Computed values

| compound | space group | theory | result |
|---|---|---|---|
| Li$_{4}$PbFeO$_{6}$ | C2, no. 5 | r2SCAN+U | average Bader volume per Li atom 3.1 Å³; average Bader volume per Pb atom 13.3 Å³; average Bader volume per Fe atom 6.9 Å³; average Bader volume per O atom 14.1 Å³ |
| Ca$_{2}$AuGeSi$_{2}$ | Fmmm, no. 69 | DFT-r2SCAN | number of 3p electrons per silicon atom in filled states 3.4; centre of gravity of the occupied Si 3p states with respect to the Fermi energy -3.39 eV |
| NH$_{4}$(HF)$_{4}$F | I4$_{1}$/a, no. 88 | r2SCAN+rVV10 | hole effective mass in the ab plane 29 m_e |
| K$_{3}$La$_{2}$BiS$_{6}$ | C2/m, no. 12 | r2SCAN+rVV10 | minimum bismuth–sulfur bond distance d$_{min}$ 2.86 Å; minimum lanthanum–sulfur bond distance d$_{min}$ 2.90 Å; minimum potassium–sulfur bond distance d$_{min}$ 3.19 Å |
| Na$_{3}$Nd$_{2}$AcTe$_{6}$ | C2/m, no. 12 | r2SCAN+rVV10 | effective electron mass in the b direction 0.40 m_e; CB effective mass m$_{e}$* at 4° from the a* direction 0.44 m_e; electron mass 4° off the c-axis 0.56 m_e |
| Ca$_{2}$IrGa$_{3}$ | R$\bar{3}$m, no. 166 | DFT-r2SCAN | heat of formation -0.6 eV/atom |
| Ca2AgAu4Ge3 | P-4m2 | DFT-r2SCAN | number of 4p electrons per germanium atom in filled states 3.4; centre of gravity of the occupied Ge 4p states with respect to the Fermi energy -3.31 eV |
| Sc6Ni5Pt | Cmmm | DFT-r2SCAN | interband contribution to ε$_{2}$ at 3 eV 10; interband contribution to ε$_{2}$ at 5 eV 11 |
| RbPuGeSe$_{4}$ | P$\bar{1}$, no. 2 | r2SCAN+rVV10 | average Bader volume per Rb atom 28.9 Å³; average Bader volume per Pu atom 21.8 Å³; average Bader volume per Ge atom 14.7 Å³; average Bader volume per Se atom 35.7 Å³ |
| Ag$_{2}$Au$_{2}$In | C2/m, no. 12 | DFT-r2SCAN | free-carrier plasma energy without interband screening 7.45 eV; smallest principal Drude plasma energy ħω_p 6.98 eV; plasmonic FOM (−Re ε/Im ε) at 633 nm 1.5; opaque-surface solar absorptance α$_{sol}$ 18 %; visible light transmittance of a 10 nm film 32 %; width of the hyperbolic region 0.00 eV |
| La$_{2}$Ni$_{4}$CuSb$_{3}$ | P$\bar{4}$m2, no. 115 | DFT-r2SCAN | dip position in the reflection spectrum 400 nm; reflectance at the local minimum of the reflection spectrum 35 % |
| SrFeO$_{2}$Br | C2/m, no. 12 | DFT-r2SCAN | mean local plus induced spin moment per Fe atom 4.79 Bohr magnetons |
| Y$_{3}$Rh$_{2}$Sn$_{3}$ | P$\bar{6}$2m, no. 189 | DFT-r2SCAN | worst-axis resistivity scaling figure of merit ρ$_{0}$ × λ 23.8 ×10⁻¹⁶ Ω m² |
| CaLaPtAu | F$\bar{4}$3m, no. 216 | DFT-r2SCAN | ω$_{p}$ 5.19 eV; Fermi velocity v$_{F}$ (rms) 6.51 ×10⁵ m/s; ρ·λ 12.1 ×10⁻¹⁶ Ω m² |
| CsGaH | C2/m, no. 12 | DFT-HSE06 | theoretical E$_{gap}$ 0.0 eV |
| Ba$_{2}$Nb$_{2}$TeO$_{10}$ | Pbca, no. 61 | DFT-r2SCAN | a-axis hole mass m$_{h}$,a 6.4 m_e; effective hole mass parallel to b 16 m_e; hole effective mass along [001] 21 m_e |
| La$_{2}$ZrPd$_{9}$ | P4/mmm, no. 123 | DFT-r2SCAN | volume 18 Å³ per atom |
| ScHfInAl | P4mm, no. 99 | DFT-r2SCAN | reflectivity (450 nm) 47 %; reflectivity (550 nm) 46 %; reflectivity (633 nm) 48 %; reflectivity (650 nm) 49 % |
| GdScO$_{3}$ | P6$_{3}$/mmc, no. 194 | DFT-r2SCAN | stiffness coefficient c$_{11}$ 256 GPa; stiffness coefficient c$_{12}$ 130 GPa; stiffness coefficient c$_{13}$ 114 GPa; stiffness coefficient c$_{33}$ 229 GPa; stiffness coefficient c$_{44}$ 86.8 GPa |
| BaSrCaFeO$_{6}$ | F$\bar{4}$3m, no. 216 | r2SCAN+U | average Bader volume per Ba atom 21.8 Å³; average Bader volume per Sr atom 17.4 Å³; average Bader volume per Ca atom 10.4 Å³; average Bader volume per Fe atom 6.0 Å³; average Bader volume per O atom 13.3 Å³ |
| CsRbGa2Br8 | R-3 | r2SCAN+rVV10 | minimum gallium–bromine bond distance d$_{min}$ 2.33 Å; minimum rubidium–bromine bond distance d$_{min}$ 3.44 Å; minimum cesium–bromine bond distance d$_{min}$ 3.71 Å |
| MnNbRh2 | P4/mmm, no. 123 | DFT-r2SCAN | K$_{0}$ 210 GPa |
| Ag$_{2}$Au$_{2}$Zn$_{7}$ | C2/m, no. 12 | DFT-r2SCAN | DOS at E$_{F}$ with SOC 0.23 per eV per atom |
| Cu$_{7}$Si$_{2}$ | P$\bar{3}$m1, no. 164 | DFT-r2SCAN | worst-axis resistivity scaling figure of merit ρ$_{0}$ × λ 10.7 ×10⁻¹⁶ Ω m² |
| NaTlN | C2/m | DFT-r2SCAN | DOS at E$_{F}$ with SOC 0.35 per eV per atom |
| Li2NiF4 | Imma | r2SCAN+U | magnetic moment per atom 0.0 μB/atom |
| SrTbCuSe3 | Cmcm | DFT-r2SCAN | heat of formation -1.8 eV/atom |
| Y$_{2}$InB$_{2}$ | Cmmm, no. 65 | DFT-r2SCAN | electric field gradient (EFG) V$_{zz}$ at yttrium nuclei 5.19 ×10²¹ V/m²; asymmetry parameter of the electric field gradient at Y 0.16; electric field gradient (EFG) V$_{zz}$ at indium nuclei -9.29 ×10²¹ V/m²; asymmetry parameter of the electric field gradient at In 0.07; size of the In NMR quadrupolar coupling C$_{Q}$ 173 MHz; highest nuclear quadrupole resonance frequency of indium 28.9 MHz |
| VCuZnAl | P4mm, no. 99 | DFT-r2SCAN | L* value 81; CIELAB a* (+ red, − green) 0.00; CIELAB yellow-blue coordinate b* 2; colour coordinate C* (CIELAB) 2 |
| Ag$_{6}$S$_{2}$F | C2/m, no. 12 | DFT-r2SCAN | number of 4d electrons per silver atom in filled states 9.8; centre of gravity of the occupied Ag 4d states with respect to the Fermi energy -4.16 eV; number of 3p electrons per sulfur atom in filled states 4.9; centre of gravity of the occupied S 3p states with respect to the Fermi energy -3.58 eV; number of 2p electrons per fluorine atom in filled states 5.7; centre of gravity of the occupied F 2p states with respect to the Fermi energy -4.98 eV |
| Th(BH$_{4}$)$_{3}$ | Fm$\bar{3}$c, no. 226 | DFT-r2SCAN | Th 6d partial density of states at the Fermi level per eV per Th atom 1.52; Th 5f partial density of states at the Fermi level per eV per Th atom 1.60; B 2p partial density of states at the Fermi level per eV per B atom 0.22; H 1s partial density of states at the Fermi level per eV per H atom 0.010 |
| Ti4Nb3Pd | Pmmm | DFT-r2SCAN | slope of ln(magnetic moment) vs. ln(volume) 8.73; modulus of hydrostatic compression 131 GPa |